Task: estimate the r²SCAN result for CuRu3Al2 (space group P-3m1).
Answer: ρλ along the c-axis 9.597 10⁻¹⁶ Ω m²

Task: estimate the GGA-PBEsol result for TiTaSi2 (space group P4/mmm).
Answer: ρλ along the c-axis 8.419 10⁻¹⁶ Ω m²

Q: What does r²SCAN give for Pt2Al3 (space group P-3m1) (at 5 GPa)?
A: The ρλ along the c-axis is 28.16 10⁻¹⁶ Ω m².

Q: What does GGA-PBEsol give for Ti3CN2 (space group I4/mmm) (in the unit cell of Zr3CN2)?
A: The ρλ along the c-axis is 24.96 10⁻¹⁶ Ω m².

Q: What does GGA-PBEsol give for MoNb2N3 (space group P-6m2)?
A: The ρλ along the c-axis is 15.43 10⁻¹⁶ Ω m².

Task: estimate the GGA-PBEsol result for nickeline (NiAs) (space group P63/mmc).
Answer: ρλ along the c-axis 7.690 10⁻¹⁶ Ω m²

Q: What does r²SCAN give for LaLiSi3 (space group I4mm)?
A: The ρλ along the c-axis is 70.72 10⁻¹⁶ Ω m².

Task: estimate the r²SCAN result for rock-salt hafnium carbide (+3% strain applied along the [001] axis).
Answer: ρλ along the c-axis 28.90 10⁻¹⁶ Ω m², elastic strain energy 14.99 meV atom⁻¹ and longitudinal stress in uniaxial tension (+) or compression (−) 12.29 GPa

Task: estimate the r2SCAN+rVV10 result for In3N2As (space group P3m1).
Answer: ρλ along the c-axis 137.1 10⁻¹⁶ Ω m²

Task: estimate the r²SCAN result for TaP (space group P63/mmc).
Answer: ρλ along the c-axis 19.39 10⁻¹⁶ Ω m²

Q: What does r²SCAN give for beryllium (space group P63/mmc) (ε = +2.4% along [0001], all other strain components zero)?
A: The ρλ along the c-axis is 29.33 10⁻¹⁶ Ω m² and the longitudinal stress in uniaxial tension (+) or compression (−) is 9.182 GPa.

Task: estimate the GGA-PBEsol result for AgSn (space group P-3m1).
Answer: ρλ along the c-axis 8.228 10⁻¹⁶ Ω m²

Task: estimate the r²SCAN result for cubic titanium carbide (biaxially strained by -1.6% in the (001) plane).
Answer: ρλ along the c-axis 24.16 10⁻¹⁶ Ω m², elastic strain energy 10.03 meV atom⁻¹ and mean in-plane stress σ∥ (positive = tensile) -10.36 GPa

Task: estimate the RPBE result for CsCl-type MgPd (biaxially strained by -1% in the (001) plane).
Answer: ρλ along the c-axis 8.607 10⁻¹⁶ Ω m² and mean in-plane stress σ∥ (positive = tensile) 0.556 GPa

Task: estimate the GGA-PBEsol result for W2Al3 (space group I4/mmm) (in the unit cell of Ru2Al3).
Answer: ρλ along the c-axis 10.57 10⁻¹⁶ Ω m²

Q: What does GGA-PBEsol give for hR3-calcium disilicide?
A: The ρλ along the c-axis is 35.51 10⁻¹⁶ Ω m².

Task: estimate the GGA-PBEsol result for VWGe4 (space group P4/mmm).
Answer: ρλ along the c-axis 41.91 10⁻¹⁶ Ω m²

Task: estimate the GGA-PBEsol result for hcp rhenium (+2.4% biaxial (0001) strain at constant perpendicular cell length).
Answer: ρλ along the c-axis 4.694 10⁻¹⁶ Ω m², elastic strain energy 45.41 meV atom⁻¹ and mean in-plane stress σ∥ (positive = tensile) 19.33 GPa

Q: What does r²SCAN give for AgAl4 (space group I4/mmm)?
A: The ρλ along the c-axis is 10.94 10⁻¹⁶ Ω m².

Task: estimate the GGA-PBEsol result for TaNbN2 (space group P4/mmm) (in the unit cell of TaNbC2).
Answer: ρλ along the c-axis 5.237 10⁻¹⁶ Ω m²

Q: What does r²SCAN give for YAg2B2C (space group I4/mmm) (on the lattice of YNi2B2C)?
A: The ρλ along the c-axis is 15.04 10⁻¹⁶ Ω m².

Task: estimate the GGA-PBEsol result for SrZn5 (space group P6/mmm) (in the unit cell of LaZn5).
Answer: ρλ along the c-axis 11.10 10⁻¹⁶ Ω m²

Q: What does r²SCAN give for yttrium disilicide (space group R-3m)?
A: The ρλ along the c-axis is 26.77 10⁻¹⁶ Ω m².

Q: What does GGA-PBEsol give for Nb2TaC3 (space group P-3m1) (on the lattice of Hf2TaC3)?
A: The ρλ along the c-axis is 8.453 10⁻¹⁶ Ω m².